Computed values

[r²SCAN] Si (Fd-3m) with Ge on 1.56% of the Si sites (7.7×10²⁰ cm⁻³), periodic array of neutral dopants, at the undoped r2SCAN lattice, no spin-orbit coupling (remark: not checked against measurements): electron–dopant scattering potential (rms matrix element × cell volume) for states 0.58 Å⁻¹ apart and 0.04 eV from the band edge = 12 eV Å³
[HISS] O interstitial in an amorphous In-Zn mixed oxide (In:Zn = 5:1 by moles of metal), at a site where it rests at charge 0 as a peroxide ion, with O bonded to In at 2.11 Å, In at 2.27 Å, and O bonded to Zn at 2.15 Å, In at 2.23 Å, In at 2.23 Å, Fermi level at the conduction band minimum, against ½O2 (remark: a learned potential made the glass; not checked against measurements, and a related check on crystals missed; a single hole may be bound too weakly; one site in one model): E_form, charge state -1 = 0.47 eV